DFT results

VCrPt2 (space group P4/mmm) by RPA@PBEsol (remark: doubtful: it includes the strain energy of another functional's geometry) => mixing energy relative to VPt and CrPt in the P4/mmm structure -64.19 meV atom⁻¹